Bi2AsS2 [C2/m, monoclinic] was studied in hybrid DFT (HSE06), where its calculated least direct gap equals 0.70 eV.